With r2SCAN, we obtain for amorphous Zn53Ga38Hf9 oxide (remark: a learned potential made the glass) a static dielectric constant of 13.0.
With r2SCAN, we obtain for non-crystalline Hf₂₇.₄Al₂.₇Te₃.₇O₆₆.₂ (remark: a learned potential made the glass) a static dielectric constant of 19.1.
With r2SCAN, we obtain for non-crystalline Zr₂₄.₃Si₉O₆₆.₇ (remark: a learned potential made the glass) a static dielectric constant of 17.2.
With r2SCAN, we obtain for non-crystalline Hf₁₈.₅La₉.₁Ti₄.₂Si₃.₁O₆₅.₂ (remark: a learned potential made the glass) a static dielectric constant of 19.8.
Calculations on non-crystalline Hf₁₂.₉Zr₁₂.₆Y₉.₄O₆₅.₁ with r2SCAN (remark: a learned potential made the glass) yield a static dielectric constant of 22.0.
Calculations on amorphous Al43B31Si18Ba8 oxynitride with 34% N with r2SCAN (remark: a learned potential made the glass) yield a static dielectric constant of 8.05.
Calculations on amorphous Al61Mg39 oxynitride with 47% N with r2SCAN (remark: a learned potential made the glass) yield a static dielectric constant of 11.3.
With r2SCAN, we obtain for amorphous In69Sn19Ga12 oxide (remark: a learned potential made the glass) a static dielectric constant of 15.6.
Calculations on non-crystalline Ta₂₀.₁Si₉.₉O₇₀ with r2SCAN (remark: a learned potential made the glass) yield a static dielectric constant of 11.4.
Calculations on non-crystalline Sn₁₇.₆Ga₈.₅Si₆.₃Al₂.₈O₆₄.₈ with r2SCAN (remark: a learned potential made the glass) yield a static dielectric constant of 12.3.
With r2SCAN, we obtain for non-crystalline In₃₃.₉Ge₅.₁O₆₁ (remark: a learned potential made the glass) a static dielectric constant of 14.6.
Calculations on non-crystalline Zn₂₆.₁Sn₈.₈Si₇.₁O₅₈ with r2SCAN (remark: a learned potential made the glass) yield a static dielectric constant of 11.9.
With r2SCAN, we obtain for amorphous As48Se40Te12 (remark: a learned potential made the glass) a static dielectric constant of 15.2.
Calculations on amorphous As39Se52Te9 with r2SCAN (remark: a learned potential made the glass) yield a static dielectric constant of 13.9.
With r2SCAN, we obtain for non-crystalline IGZO (Ga:In:Zn = 34:33:33) (remark: a learned potential made the glass) a static dielectric constant of 14.1.
With r2SCAN, we obtain for non-crystalline ITO (Sn:In = 64:36) (remark: a learned potential made the glass) a static dielectric constant of 14.8.
With r2SCAN, we obtain for non-crystalline La₃₄.₄Ti₄.₇O₆₀.₉ (remark: a learned potential made the glass) a static dielectric constant of 26.7.
With r2SCAN, we obtain for non-crystalline Y₃₅.₂Al₄.₈O₆₀ (remark: a learned potential made the glass) a static dielectric constant of 17.0.
Calculations on non-crystalline Bi₂₀.₉Pb₁₅.₁Zr₅.₉O₅₈.₂ with r2SCAN (remark: a learned potential made the glass) yield a static dielectric constant of 22.4.
With r2SCAN, we obtain for non-crystalline Al₁₅.₈Si₁₂La₉.₈O₆₂.₄ (remark: a learned potential made the glass) a static dielectric constant of 11.9.
With r2SCAN, we obtain for non-crystalline Ti₁₅.₉Si₇Nb₄.₈Ta₄.₁O₆₈.₂ (remark: a learned potential made the glass) a static dielectric constant of 16.4.
With r2SCAN, we obtain for amorphous Hf63Zr16Al11Y10 oxynitride with 47% N (remark: a learned potential made the glass) a static dielectric constant of 22.9.
With r2SCAN, we obtain for non-crystalline B₃₀.₅Al₁₃.₁O₃₈.₃N₁₈ (remark: a learned potential made the glass) a static dielectric constant of 5.46.
Calculations on non-crystalline Si₂₇.₉B₁₁.₁Zr₂O₂₄.₂N₃₄.₈ with r2SCAN (remark: a learned potential made the glass) yield a static dielectric constant of 7.03.
With r2SCAN, we obtain for non-crystalline Zr₁₉.₅Sr₁₄.₃Al₇.₄La₂.₂O₃₅.₂N₂₁.₆ (remark: a learned potential made the glass) a static dielectric constant of 17.7.
With r2SCAN, we obtain for non-crystalline Ta₂₂.₃Ba₁₁O₆₆.₇ (remark: a learned potential made the glass) a static dielectric constant of 13.7.
Calculations on non-crystalline B₀.₇₀₈N₀.₂₉₂:H (28 at.% H, density 2.017 g/cm³) with r2SCAN (remark: a learned potential made the glass) yield a static dielectric constant of 6.24.
With r2SCAN, we obtain for non-crystalline germanium-tellurium-selenium (33 at.% Ge, 32 at.% Te and 35 at.% Se) (remark: a learned potential made the glass) a static dielectric constant of 13.6.
Calculations on non-crystalline Ta₁₆Al₁₂.₁Hf₄.₆O₆₇.₃ with r2SCAN (remark: a learned potential made the glass) yield a static dielectric constant of 15.7.
Calculations on amorphous Sn64Zn22Ge14 oxide with r2SCAN (remark: a learned potential made the glass) yield a static dielectric constant of 15.8.
With r2SCAN, we obtain for non-crystalline germanium-arsenic-tellurium-selenium (19 at.% Ge, 27 at.% As, 40 at.% Te and 14 at.% Se) (remark: a learned potential made the glass) a static dielectric constant of 19.3.
With r2SCAN, we obtain for non-crystalline Al₂₆.₄Zr₉.₁Si₂.₃O₆₂.₃ (remark: a learned potential made the glass) a static dielectric constant of 11.1.